Relaxed structures from a DFT study of interstitial Cl in MgZnSe2 (P-4m2)

They can include metastable forms and reference structures, such as a clean host or a free molecule. Learned potentials proposed many of the starting structures, and made any amorphous part.

A periodic cell (ClMg12Se24Zn12, charge -1), relaxed in r2SCAN+rVV10 with forces of up to 0.11 eV/Å left:
49
Lattice="-4.0806 -8.1612 -5.8158 4.0806 -8.1612 5.8158 -8.1612 4.0806 5.8158" pbc="T T T"
Zn -6.669 -6.107 -2.823
Se -2.009 -12.114 -1.799
Se -6.107 -8.119 -1.498
Se -1.945 -8.149 -1.502
Se -6.168 -4.076 -1.515
Se -2.037 -4.064 -1.452
Mg -0.065 -12.474 -0.066
Mg -0.172 -16.05 0.041
Mg -4.032 -8.158 0.001
Mg -4.12 -4.064 0.035
Mg -8.207 -4 0.014
Mg -3.813 -12.485 0.077
Mg -8.123 -8.147 0.063
Mg -0.047 -4.013 0.149
Se -1.803 -14.215 0.729
Se -0.146 -10.378 1.421
Se -4.073 -10.269 1.463
Se -0.021 -6.167 1.495
Se -4.021 -6.121 1.546
Se -8.045 -6.048 1.493
Se -3.884 -1.975 1.526
Se 0.026 -1.841 1.489
Se -7.758 -2.032 1.594
Zn 1.827 -10.309 2.806
Zn -10.13 -5.999 2.766
Zn -6.093 -10.242 2.884
Zn -2.095 -10.184 2.911
Zn -6.047 -6.127 2.942
Zn -1.993 -6.148 2.966
Zn -5.81 -2.017 3.014
Zn -1.912 -2.048 2.983
Zn -9.613 -1.997 3.166
Se 1.985 -8.291 4.089
Se -6.088 -8.192 4.269
Se -1.939 -8.181 4.338
Se -5.986 -4.1 4.343
Se -1.868 -4.107 4.343
Se -6.253 -12.197 4.388
Se -6.165 -0.045 4.476
Mg -4.022 -8.219 5.813
Mg -8.067 -4.175 5.842
Mg 0.193 -7.922 5.924
Mg -3.927 -4.158 5.858
Cl -6.957 -10.144 7.145
Se -4.292 -6.209 7.328
Se -4.044 -2.079 7.317
Se -0.663 -6.12 7.573
Zn -6.124 -2.06 8.676
Zn -2.52 -6.154 8.999

A periodic cell (ClMg12Se24Zn12, charge +1), relaxed in r2SCAN+rVV10:
49
Lattice="-4.0806 -8.1612 -5.8158 4.0806 -8.1612 5.8158 -8.1612 4.0806 5.8158" pbc="T T T"
Zn -6.067 -6.123 -2.212
Se -2.012 -12.221 -1.692
Se -2.01 -8.166 -1.499
Se -2.018 -4.04 -1.495
Se -6.052 -8.281 -1.307
Se -6.079 -3.956 -1.317
Mg -0.057 -12.329 -0.064
Mg 0.03 -4.007 0.045
Mg -8.151 -8.169 0.129
Mg -3.97 -8.211 0.146
Mg -8.202 -4.032 0.092
Mg -3.991 -4.042 0.137
Se -2.18 -14.276 1.273
Cl 0.735 -14.254 1.278
Se -4.052 -10.325 1.54
Se 0.016 -10.325 1.479
Se -8.089 -6.082 1.549
Se -0.001 -6.125 1.46
Se -3.987 -1.937 1.545
Se 0.038 -1.907 1.505
Se -4.051 -6.123 1.553
Se -7.978 -1.986 1.573
Zn -2.008 -10.27 2.847
Zn -10.147 -6.067 2.844
Zn -6.095 -10.222 2.922
Zn -1.997 -6.128 2.886
Zn -1.965 -1.99 2.882
Zn -6.068 -6.121 2.953
Zn -5.972 -2.025 2.962
Zn -9.766 -2.018 3.164
Se 2.045 -8.211 4.136
Se -2.064 -8.222 4.171
Se -2.025 -4.046 4.186
Se -6.113 -8.177 4.284
Se -6.064 -4.075 4.31
Se -6.147 -12.224 4.36
Se -6.063 0.002 4.368
Mg -0.006 -8.259 5.626
Mg 0.037 -4.027 5.643
Mg -4.044 -8.177 5.769
Mg 3.945 -8.032 5.824
Mg -8.103 -4.143 5.828
Mg -3.999 -4.085 5.788
Se -0.504 -6.145 6.999
Se -4.024 -6.146 7.3
Se -4.035 -2.091 7.35
Zn -6.084 -6.169 8.623
Zn -6.122 -2.064 8.621
Zn -2.168 -6.114 8.911

A periodic cell (ClMg12Se24Zn12, charge +3), relaxed in r2SCAN+rVV10 with forces of up to 0.10 eV/Å left:
49
Lattice="-4.0806 -8.1612 -5.8158 4.0806 -8.1612 5.8158 -8.1612 4.0806 5.8158" pbc="T T T"
Zn -6.258 -6.096 -2.96
Zn -2.459 -6.122 -2.928
Se -2.007 -4.127 -1.659
Se -2.14 -12.217 -1.575
Se -6.134 -8.136 -1.6
Se -2.033 -8.128 -1.625
Se -6.211 -4.088 -1.558
Mg -4.103 -4.151 -0.18
Mg -8.298 -4.074 -0.179
Mg -0.109 -12.255 -0.089
Mg -4.11 -8.134 -0.046
Mg -8.023 -8.136 0.071
Mg -0.139 -4.135 0.069
Mg -0.269 -8.252 0.255
Cl -8.736 -2.011 1.027
Se -3.682 -2.002 1.165
Se -0.216 -14.312 1.4
Se -8.222 -6.005 1.443
Se 0.073 -2.043 1.441
Se -4.154 -10.179 1.46
Se -4.111 -6.072 1.466
Se -0.123 -10.344 1.566
Se -0.094 -6.132 1.58
Zn -5.404 -1.584 2.528
Zn -6.172 -6.19 2.695
Zn -6.181 -10.186 2.809
Zn 1.935 -10.199 2.845
Zn -2.173 -10.237 2.881
Zn -10.204 -6.144 2.871
Zn -2.139 -6.112 2.929
Zn 1.98 -6.075 2.884
Zn -1.857 -2.019 2.907
Se -7.264 -2.354 3.825
Se 2.029 -8.157 4.139
Se -6.244 -12.271 4.155
Se -2.134 -8.193 4.239
Se -6.272 -8.118 4.154
Se -2.134 -4.043 4.237
Se -6.099 -0.051 4.296
Se -6.26 -4.353 4.58
Mg -4.231 -8.143 5.597
Mg -0.008 -8.041 5.578
Mg 3.992 -8.198 5.723
Mg -0.083 -4.056 5.764
Mg -4.003 -4.057 5.912
Se -4.219 -6.22 7.235
Se -0.101 -6.145 7.262
Se -4.168 -2.004 7.315
Zn -2.173 -5.948 8.437

A periodic cell (ClMg12Se24Zn12, charge +2, atomic moments summing to 0.7 μB), relaxed in r2SCAN+rVV10 with forces of up to 0.13 eV/Å left:
49
Lattice="-4.0806 -8.1612 -5.8158 4.0806 -8.1612 5.8158 -8.1612 4.0806 5.8158" pbc="T T T"
Zn -6.257 -6.094 -2.972
Zn -2.43 -6.148 -2.873
Se -2.117 -12.244 -1.609
Se -2.115 -8.191 -1.607
Se -6.163 -8.15 -1.628
Se -2.054 -4.131 -1.623
Se -6.229 -4.088 -1.542
Mg -0.116 -12.266 -0.068
Mg -4.158 -8.145 -0.068
Mg -4.134 -4.106 -0.125
Mg -8.303 -4.016 -0.134
Mg -8.115 -8.027 -0.018
Mg -0.285 -8.27 0.191
Cl -8.652 -1.965 1.132
Se -3.786 -1.955 1.228
Se -0.183 -14.329 1.42
Se -4.109 -6.092 1.449
Se 0.059 -2.119 1.387
Se -4.174 -10.172 1.452
Se -8.203 -5.973 1.468
Se -0.144 -10.341 1.582
Se -0.102 -6.159 1.553
Zn -6.155 -6.29 2.682
Zn -6.233 -10.176 2.766
Zn 1.942 -10.22 2.846
Zn -10.229 -6.16 2.837
Zn 1.988 -6.106 2.833
Zn -1.877 -2.023 2.835
Zn -5.358 -1.405 2.774
Zn -2.192 -10.24 2.888
Zn -2.135 -6.116 2.916
Se -7.097 -2.658 3.806
Se 2.025 -8.16 4.143
Se -6.239 -12.164 4.175
Se -6.257 -8.183 4.188
Se -2.138 -8.186 4.244
Se -2.144 -4.035 4.208
Se -6.09 0.303 4.257
Se -6.256 -4.659 4.615
Mg -4.212 -8.12 5.649
Mg -0.012 -8.02 5.604
Mg 3.994 -8.22 5.731
Mg -0.076 -4.017 5.712
Mg -8.192 -0.148 5.741
Mg -4.032 -4.071 5.873
Se -0.08 -6.067 7.222
Se -4.192 -1.957 7.213
Se -4.177 -6.183 7.276
Zn -2.11 -5.911 8.525

A periodic cell (ClMg12Se24Zn12, charge +2, atomic moments summing to 0.7 μB), relaxed in r2SCAN+rVV10 with forces of up to 0.17 eV/Å left:
49
Lattice="-4.0806 -8.1612 -5.8158 4.0806 -8.1612 5.8158 -8.1612 4.0806 5.8158" pbc="T T T"
Zn -6.145 -6.04 -2.919
Zn -2.093 -6.174 -2.846
Se -6.216 -4.084 -1.552
Se -2.033 -12.322 -1.458
Se -2.069 -4.123 -1.51
Se -1.971 -8.158 -1.399
Se -6.061 -7.843 -1.216
Mg -4.168 -4.263 -0.13
Mg 0.02 -12.288 0.057
Mg -8.183 -4.153 0.053
Mg -0.127 -4.068 0.115
Mg -3.981 -12.392 0.161
Mg -3.948 -8.144 0.188
Se -4.679 -2.091 1.262
Se -4.097 -10.273 1.514
Se 0.003 -10.23 1.54
Se -0.025 -14.334 1.576
Se -8.088 -6.167 1.606
Se 0.027 -6.107 1.635
Se -8.248 -2.118 1.577
Se 0.339 -1.956 1.562
Se -4.053 -6.093 1.669
Se -2.702 -2.944 2.101
Zn -6.089 -10.254 2.941
Zn -2.043 -10.274 2.864
Zn 2.025 -10.272 2.902
Zn -1.996 -6.41 2.888
Zn -6.102 -6.187 3.023
Zn -1.358 -1.203 3.03
Zn -9.953 -6.142 3.145
Zn -6.393 -2.061 3.143
Se -6.07 -12.303 4.276
Se -2.097 -8.31 4.323
Se -6.127 -8.24 4.328
Se 2.088 -8.246 4.308
Se -6.028 -4.122 4.365
Se -6.194 -0.03 4.426
Cl -1.928 -4.568 4.689
Mg 0.011 -8.111 5.691
Mg -8.083 -12.194 5.762
Mg -4.126 -8.242 5.872
Mg -4.019 -4.192 5.914
Mg -8.063 -4.073 5.909
Mg -4.154 -0.069 5.931
Se -0.019 -6.297 7.431
Se -4.084 -6.225 7.393
Se -4.034 -2.13 7.37
Zn -2.083 -6.212 8.789
Zn -6.047 -2.104 8.775

A periodic cell (ClMg12Se24Zn12, charge +1), relaxed in r2SCAN+rVV10 with forces of up to 0.12 eV/Å left:
49
Lattice="-4.0806 -8.1612 -5.8158 4.0806 -8.1612 5.8158 -8.1612 4.0806 5.8158" pbc="T T T"
Mg -4.175 -8.183 -5.639
Zn -2.016 -10.229 -2.828
Zn -6.142 -6.16 -2.832
Zn -2.029 -6.177 -2.849
Se -1.973 -12.312 -1.54
Se -6.237 -8.21 -1.506
Se -2.058 -8.196 -1.473
Se -6.146 -4.121 -1.49
Se -1.949 -4.114 -1.506
Mg 0.014 -12.316 0.034
Mg -4.146 -8.229 -0.024
Mg -0.022 -8.189 0.047
Mg -4.037 -4.174 -0.032
Mg -8.068 -4.133 0.163
Se -4.055 -10.304 1.465
Se 0.019 -10.261 1.529
Se -4.085 -6.205 1.51
Se 0.022 -6.11 1.513
Se -4.062 -2.118 1.498
Se -0.019 -14.283 1.645
Se -8.119 -2.041 1.611
Se -8.116 -6.183 1.654
Se -0.023 -2.068 1.673
Zn -6.125 -10.189 2.695
Zn -6.073 -2.515 2.75
Zn -2.025 -6.187 2.843
Zn -2.029 -10.289 2.88
Zn -6.059 -6.324 2.952
Zn -2.079 -2.112 2.967
Se -2.003 -8.235 4.217
Se 2.14 -8.237 4.244
Se -6.109 -8.356 4.305
Se -6.15 -4.316 4.318
Se -2.053 -4.175 4.265
Se -6.129 2.058 4.544
Se -6.119 -11.849 4.617
Cl -6.125 -0.82 4.562
Mg -4.02 -8.309 5.723
Mg 0.053 -8.302 5.683
Mg -4.086 -4.081 5.743
Mg 0.033 -4.128 5.692
Mg -8.077 0.084 5.827
Mg -4.19 0.082 5.802
Se -4.191 -6.202 7.135
Se 0.145 -6.215 7.147
Se -4.097 -2.059 7.27
Zn -2.027 -6.217 8.027
Zn -6.108 -6.2 8.721
Zn -6.105 -2.095 8.705

A periodic cell (ClMg12Se24Zn12, atomic moments summing to 0.7 μB), relaxed in r2SCAN+rVV10:
49
Lattice="-4.0806 -8.1612 -5.8158 4.0806 -8.1612 5.8158 -8.1612 4.0806 5.8158" pbc="T T T"
Zn -6.06 -6.158 -2.947
Zn -2.429 -10.219 -2.614
Se -6.06 -4.102 -1.585
Se -6.174 -8.165 -1.506
Se -2.063 -8.134 -1.46
Se -1.952 -4.121 -1.541
Se -2.012 -12.284 -1.441
Mg -8.171 -4.243 -0.089
Mg -4.123 -8.099 0.037
Mg -8.272 -7.999 -0.008
Mg -12.023 -4.207 0.008
Mg -4.012 -4.147 -0.042
Mg -4.045 -12.25 0.088
Se -9.791 -6.084 0.982
Cl -6.912 -6.105 1.153
Se -8.204 -2.2 1.439
Se 0.055 -14.346 1.476
Se -3.971 -10.152 1.506
Se 0.092 -10.212 1.539
Se 0.204 -6.113 1.523
Se -4.149 -2.115 1.478
Se -3.692 -6.109 1.578
Se -0.39 -2.079 1.607
Zn -6.042 -10.14 2.795
Zn -6.195 -2.126 2.801
Zn -1.943 -10.204 2.909
Zn -10.187 -2.062 2.884
Zn -1.731 -6.128 2.992
Zn -5.559 -6.113 3.125
Zn -2.341 -2.084 3.089
Se -6.065 -12.187 4.069
Se -6.137 -0.104 4.121
Se -6.033 -8.171 4.287
Se -1.912 -8.19 4.32
Se 2.202 -8.193 4.305
Se -6.089 -4.083 4.306
Se -2.016 -4.115 4.398
Mg -3.985 -8.255 5.814
Mg -8.077 -8.165 5.834
Mg 0.148 -8.214 5.811
Mg -8.14 -4.1 5.84
Mg -8.049 0.039 5.825
Mg -4.078 -4.035 5.89
Se -4.059 -6.165 7.278
Se 0.055 -6.178 7.325
Se -4.022 -1.904 7.296
Zn -2.024 -6.162 8.651
Zn -6.028 -6.147 8.742
Zn -5.974 -2.066 8.765

A periodic cell (ClMg12Se24Zn12, atomic moments summing to 0.7 μB), relaxed in r2SCAN+rVV10 with forces of up to 0.18 eV/Å left:
49
Lattice="-4.0806 -8.1612 -5.8158 4.0806 -8.1612 5.8158 -8.1612 4.0806 5.8158" pbc="T T T"
Mg -4.067 -8.142 -5.711
Zn -6.078 -6.029 -3.027
Se -6.093 -8.074 -1.741
Se -2 -8.116 -1.626
Se -2.109 -12.205 -1.494
Se -1.939 -4.082 -1.473
Se -6.071 -4.049 -1.535
Mg -4.096 -8.226 -0.109
Mg -0.055 -12.137 0.048
Mg -4.203 -11.995 -0.002
Mg -7.959 -8.259 0.025
Mg -0.014 -8.215 -0.004
Mg -8.102 -4.059 0.042
Mg -4.021 -4.12 0.008
Se -5.641 -10.078 1.041
Cl -2.769 -10.018 1.094
Se 0.076 -14.194 1.508
Se -8.128 -6.158 1.495
Se -4.144 -6.212 1.459
Se -0.085 -6.164 1.504
Se 0.024 -2.075 1.519
Se -8.08 -2.011 1.537
Se -4.09 -2.036 1.474
Se 0.383 -10.17 1.613
Zn -2.131 -6.153 2.821
Zn -2.054 -2.056 2.844
Zn -10.173 -6.12 2.876
Zn -6.13 -6.098 2.903
Zn -10.124 -1.983 2.886
Zn -6.057 -2.042 2.947
Zn 1.751 -6.132 3.09
Zn -6.514 -10.184 3.232
Zn -1.484 -10.154 3.167
Se -2.091 -4.134 4.161
Se -2.031 -8.116 4.32
Se -6.094 -4.087 4.312
Se -5.978 0.002 4.316
Se -6.111 -12.253 4.398
Se 2.045 -8.153 4.421
Se -6.156 -8.088 4.376
Mg -4.024 -4.035 5.843
Mg -8.033 -0.031 5.824
Mg -4.071 -8.136 5.853
Mg -0.022 -8.063 5.903
Se 0.031 -5.919 7.292
Se -3.903 -6.087 7.369
Se -4.446 -2.059 7.438
Zn -5.83 -6.096 8.848
Zn -1.906 -6.108 8.775

A periodic cell (ClMg12Se24Zn12, charge +2, atomic moments summing to 0.6 μB), relaxed in r2SCAN+rVV10 with forces of up to 0.26 eV/Å left:
49
Lattice="-4.0806 -8.1612 -5.8158 4.0806 -8.1612 5.8158 -8.1612 4.0806 5.8158" pbc="T T T"
Zn -6.075 -6.15 -2.947
Se -6.098 -8.185 -1.595
Se -2.026 -8.01 -1.562
Se -6.078 -4.12 -1.591
Se -1.986 -4.148 -1.516
Se -2.068 -11.679 -1.297
Mg -4.079 -8.17 -0.085
Mg -8.127 -4.053 -0.105
Mg -8.096 -8.179 -0.036
Mg -4.063 -4.128 -0.046
Se -3.893 -10.236 1.407
Se -0.099 -6.197 1.441
Se -8.136 -6.077 1.427
Se 0.02 -14.294 1.464
Se 0.108 -10.202 1.519
Se -4.106 -6.174 1.464
Se -8.139 -2.049 1.461
Se 0.033 -2.036 1.484
Se -4.091 -2.164 1.557
Zn -10.17 -5.766 2.727
Zn -6.121 -6.082 2.814
Zn -10.164 -1.976 2.817
Zn -5.734 -10.266 2.931
Zn -1.921 -10.265 2.879
Zn -2.132 -6.219 2.86
Zn -6.133 -2.084 2.882
Zn -2.016 -2.046 2.851
Se -9.225 -9.019 3.018
Zn 1.504 -6.77 3.049
Se -6.122 -8.196 4.146
Se -1.954 -4.16 4.146
Se -6.118 -12.269 4.188
Se -2.064 -8.223 4.237
Se -6.106 -4.118 4.266
Se -6.07 -0.072 4.294
Se 1.967 -8.514 4.463
Mg -3.993 -4.24 5.621
Mg -8.15 -4.164 5.729
Mg -8.116 -12.237 5.772
Mg -4.084 -8.172 5.781
Mg -8.094 0.005 5.798
Mg -0.137 -8.311 5.893
Mg -8.027 -8.158 5.864
Mg -0.137 -4.198 5.874
Cl -3.487 -2.205 6.846
Se 0.037 -6.223 7.318
Se -4.028 -6.127 7.311
Zn -6.038 -6.295 8.688
Zn -1.988 -6.215 8.7

A periodic cell (ClMg12Se24Zn12, atomic moments summing to 0.7 μB), relaxed in r2SCAN+rVV10 with forces of up to 0.17 eV/Å left:
49
Lattice="-4.0806 -8.1612 -5.8158 4.0806 -8.1612 5.8158 -8.1612 4.0806 5.8158" pbc="T T T"
Zn -6.11 -6.021 -2.867
Se -2.115 -12.757 -1.67
Se -6.007 -8.125 -1.568
Se -2.021 -3.786 -1.464
Cl -2.177 -7.098 -1.368
Se -6.139 -4.013 -1.447
Se -2.11 -10.012 -0.888
Mg -0.229 -8.264 -0.149
Mg -8.08 -8.165 -0.099
Mg -4.012 -12.045 0.003
Mg -0.238 -11.957 -0.037
Mg -3.98 -8.206 0.001
Mg -8.22 -4.032 0.024
Mg -4.081 -4.045 0.04
Mg 0.026 -16.182 0.091
Se -0.086 -6.183 1.362
Se -0.057 -14.046 1.477
Se -8.152 -6.148 1.457
Se -4.1 -6.113 1.535
Se -4.091 -1.972 1.53
Se -0.007 -2.011 1.481
Se -8.189 -1.94 1.501
Se -4.208 -10.12 1.739
Se 0.067 -10.073 1.7
Zn -10.202 -6.574 2.656
Zn -10.236 -1.42 2.684
Zn -6.137 -6.103 2.899
Zn -2.033 -6.079 2.881
Zn -6.136 -1.976 2.893
Zn -2.035 -2.016 2.888
Zn -6.247 -10.133 3.027
Zn -2.051 -10.131 2.972
Se -6.245 -4.039 4.246
Se -6.173 -12.204 4.333
Se -2.052 -8.067 4.324
Se -1.997 -4.04 4.263
Se -6.085 0.067 4.25
Se -6.267 -8.064 4.358
Se 2.064 -8.06 4.375
Mg -4.111 -4.08 5.687
Mg -4.137 -8.067 5.77
Mg -8.109 0.028 5.777
Mg -0.023 -8.048 5.856
Se -4.059 -2.062 7.23
Se -4.071 -6.039 7.319
Se 0.026 -5.985 7.357
Zn -6.17 -2.356 8.37
Zn -2.024 -6.03 8.694
Zn -6.05 -5.919 8.757

A periodic cell (ClMg12Se24Zn12, atomic moments summing to 0.7 μB), relaxed in r2SCAN+rVV10 with forces of up to 0.19 eV/Å left:
49
Lattice="-4.0806 -8.1612 -5.8158 4.0806 -8.1612 5.8158 -8.1612 4.0806 5.8158" pbc="T T T"
Zn -6.116 -6.194 -2.939
Se -2.017 -11.867 -1.705
Se -6.068 -8.247 -1.574
Se -6.114 -4.144 -1.572
Se -1.97 -8.229 -1.519
Se -2.063 -4.403 -1.537
Mg -8.206 -4.111 -0.143
Mg -4.051 -8.294 -0.031
Mg -4.105 -4.188 -0.01
Se -4.069 -10.371 1.445
Se -0.015 -10.336 1.41
Se -8.093 -6.145 1.376
Se -0.012 -6.141 1.408
Se -8.119 -2.121 1.438
Se -0.01 -1.984 1.419
Se -4.047 -6.246 1.498
Se -4.033 -2.107 1.477
Se 0.072 -14.33 1.574
Zn -10.162 -5.876 2.616
Zn -6.1 -10.277 2.82
Zn -2.043 -10.306 2.827
Zn -6.099 -6.213 2.845
Zn -10.123 -2.231 2.835
Zn -6.084 -2.114 2.824
Zn -1.999 -6.204 2.875
Zn -1.993 -2.134 2.878
Se -6.116 -8.256 4.22
Se -1.928 -8.271 4.212
Se -6.067 -4.162 4.202
Se -6.257 -12.267 4.26
Se -1.961 -4.183 4.263
Se -6.161 -0.108 4.259
Cl 2.074 -9.359 4.467
Se 1.906 -6.512 4.802
Mg -8.223 -8.331 5.685
Mg -4.013 -8.264 5.689
Mg 3.878 -8.071 5.691
Mg 0.134 -4.333 5.749
Mg -4.044 -4.184 5.742
Mg -4.062 -0.044 5.689
Mg 0.092 -8.168 5.789
Mg -8.052 -4.157 5.771
Mg -8.193 0.018 5.756
Se -4.097 -6.251 7.24
Se -4.042 -2.086 7.21
Se -0.117 -6.21 7.495
Zn -6.176 -6.724 8.442
Zn -6.102 -1.686 8.387
Zn -2.156 -6.192 8.775

A periodic cell (ClMg12Se24Zn12, charge -1), relaxed in r2SCAN+rVV10:
49
Lattice="-4.0806 -8.1612 -5.8158 4.0806 -8.1612 5.8158 -8.1612 4.0806 5.8158" pbc="T T T"
Zn -6.086 -6.228 -3.004
Zn -2.096 -6.186 -2.888
Zn -2.43 -10.178 -2.765
Se -6.291 -8.23 -1.641
Se -6.047 -4.17 -1.568
Se -1.975 -12.237 -1.48
Se -1.993 -4.124 -1.535
Se -2.243 -8.134 -1.394
Mg -8.196 -4.019 -0.203
Mg -0.109 -8.209 0.021
Mg -8.332 -7.883 -0.024
Mg -4.014 -4.101 0
Mg -4.011 -12.142 0.063
Mg -4.409 -7.915 0.135
Mg -11.786 -4.412 0.121
Mg 0.036 -4.102 0.063
Se -9.521 -5.78 0.938
Cl -6.518 -6.821 1.205
Se 0.044 -14.417 1.442
Se -3.967 -10.049 1.5
Se -8.25 -2.109 1.48
Se -4.269 -2.081 1.487
Se 0.067 -10.237 1.556
Se 0.238 -6.182 1.566
Se -3.566 -5.977 1.66
Se -0.428 -2.204 1.671
Zn -6.08 -10.017 2.732
Zn -1.965 -10.217 2.937
Zn -6.266 -2.051 2.857
Zn -2.383 -2.171 2.998
Zn -1.655 -6.101 3.085
Zn -5.471 -6.078 3.184
Se -6.09 -12.07 3.976
Se -6.221 -0.009 4.159
Se -6.185 -4.067 4.301
Se -5.98 -8.151 4.371
Se -1.878 -8.204 4.359
Se 2.298 -8.218 4.398
Se -2.043 -4.103 4.476
Mg -8.068 -8.204 5.844
Mg 0.197 -8.195 5.838
Mg -3.944 -8.191 5.872
Mg -4.151 -3.997 5.889
Se -4.097 -6.104 7.303
Se 0.028 -6.108 7.279
Se -4.073 -1.864 7.255
Zn -2.034 -6.075 8.648
Zn -6.06 -6.121 8.787
Zn -5.928 -2.104 8.823

A periodic cell (ClMg12Se24Zn12, atomic moments summing to 0.7 μB), relaxed in r2SCAN+rVV10 with forces of up to 0.12 eV/Å left:
49
Lattice="-4.0806 -8.1612 -5.8158 4.0806 -8.1612 5.8158 -8.1612 4.0806 5.8158" pbc="T T T"
Zn -6.166 -6.104 -2.514
Se -2.006 -12.176 -1.759
Se -1.969 -8.157 -1.497
Se -2.036 -4.06 -1.467
Se -6.082 -8.203 -1.413
Se -6.147 -4.005 -1.412
Mg -0.102 -12.442 -0.024
Mg -3.922 -12.347 -0.046
Mg -0.203 -16.083 0.057
Mg -4 -8.181 0.067
Mg -8.134 -8.147 0.105
Mg -4.072 -4.063 0.083
Mg -8.232 -4.011 0.065
Mg -0.01 -4.007 0.095
Se -1.955 -14.228 0.985
Se -0.075 -10.363 1.451
Se -4.081 -10.291 1.493
Se -8.065 -6.059 1.53
Se -0.012 -6.149 1.466
Se -3.934 -1.963 1.52
Se 0.036 -1.864 1.489
Se -4.044 -6.127 1.552
Se -7.838 -2.006 1.591
Zn 1.929 -10.283 2.822
Zn -10.141 -6.029 2.809
Zn -6.101 -10.223 2.914
Zn -2.068 -10.218 2.86
Zn -1.996 -6.138 2.918
Zn -1.938 -2.034 2.909
Zn -6.059 -6.134 2.962
Zn -5.866 -2.034 2.996
Zn -9.673 -2.007 3.16
Se 1.999 -8.242 4.113
Se -2.019 -8.21 4.237
Se -1.934 -4.069 4.245
Se -6.124 -8.185 4.299
Se -6.005 -4.095 4.338
Se -6.23 -12.202 4.389
Se -6.107 -0.023 4.425
Mg -4.038 -8.19 5.798
Mg 0.057 -8.088 5.774
Mg -8.073 -4.168 5.833
Mg -3.933 -4.135 5.83
Cl -7.092 -10.168 7.106
Se -0.717 -6.126 7.198
Se -4.176 -6.177 7.346
Se -4.033 -2.084 7.326
Zn -6.123 -2.067 8.627
Zn -2.334 -6.125 8.989

A periodic cell (ClMg24Se48Zn24, charge -1), relaxed in r2SCAN+rVV10:
97
Lattice="0 8.1612 11.6317 8.1612 -12.2419 0 8.1612 12.2419 0" pbc="T T T"
Mg 4.064 -4.132 0.008
Mg 8.124 -4.147 0.004
Mg 4.045 0.017 0.03
Mg 8.2 0.006 0.034
Mg 4.067 4.074 0.004
Mg 8.213 4.087 0.016
Mg 12.428 0.246 0.089
Mg 12.45 3.822 0.075
Se 14.501 2.055 0.685
Cl 1.16 2.033 1.238
Se 8.125 -6.245 1.479
Se 4.076 -2.056 1.521
Se 8.142 -2.071 1.516
Se 12.232 -1.944 1.497
Se 8.042 2.05 1.546
Se 12.242 6.024 1.482
Se 4.075 6.153 1.492
Se 8.148 6.174 1.493
Se 8.132 10.337 1.501
Se 4.347 2.051 1.556
Se 11.599 2.035 1.767
Zn 10.178 -6.117 2.835
Zn 6.092 -6.161 2.884
Zn 6.113 -2.043 2.918
Zn 10.193 -2.009 2.885
Zn 6.115 6.147 2.881
Zn 10.199 6.105 2.861
Zn 6.089 10.246 2.891
Zn 10.18 10.217 2.871
Zn 13.751 2.035 2.962
Zn 2.514 2.044 3.116
Zn 6.195 2.057 3.062
Zn 9.781 2.027 3.221
Se 10.196 -4.088 4.241
Se 10.175 8.17 4.242
Se 6.105 -4.11 4.27
Se 2.048 -0.01 4.317
Se 14.233 0.025 4.311
Se 14.225 4.048 4.296
Se 2.036 4.11 4.277
Se 6.096 4.152 4.34
Se 6.11 8.192 4.271
Se 10.089 -0.083 4.425
Se 6.102 -0.027 4.358
Se 10.07 4.17 4.38
Mg 8.159 -4.109 5.784
Mg 12.202 -0.014 5.85
Mg 12.168 4.05 5.8
Mg 4.036 4.178 5.834
Mg 12.209 8.143 5.782
Mg 4.06 8.181 5.795
Mg 8.152 8.194 5.803
Mg 8.132 12.268 5.818
Mg 8.136 16.236 5.778
Mg 4.062 -0.017 5.88
Mg 8.089 4.214 5.916
Mg 8.087 -0.044 5.953
Se 8.177 -6.188 7.252
Se 4.013 2.1 7.282
Se 8.174 2.107 7.309
Se 12.155 6.09 7.285
Se 8.162 10.222 7.345
Se 12.203 10.159 7.33
Se 8.166 -2.121 7.37
Se 12.226 2.035 7.357
Se 4.079 6.181 7.372
Se 8.14 6.231 7.425
Se 4.087 10.186 7.365
Se 8.169 14.263 7.38
Zn 6.085 2.148 8.601
Zn 14.245 6.031 8.566
Zn 6.094 -2.075 8.719
Zn 10.184 2.042 8.745
Zn 1.998 6.13 8.724
Zn 6.132 10.202 8.743
Zn 6.111 14.259 8.741
Zn 10.21 -2.06 8.753
Zn 6.096 6.193 8.781
Zn 10.203 6.188 8.788
Zn 10.191 10.205 8.763
Zn 10.218 14.248 8.784
Se 6.109 0.125 9.874
Se 14.258 8.002 9.913
Se 10.165 0.004 10.11
Se 2.022 4.089 10.114
Se 6.091 4.118 10.094
Se 10.174 4.097 10.118
Se 14.258 4.074 10.079
Se 1.993 8.139 10.129
Se 6.14 12.237 10.128
Se 6.122 8.197 10.167
Se 10.28 8.198 10.185
Se 10.295 12.223 10.167
Mg 8.031 -3.871 11.63
Mg 8.043 -0.209 11.612
Mg 12.228 4.154 11.622
Mg 8.127 16.421 11.625
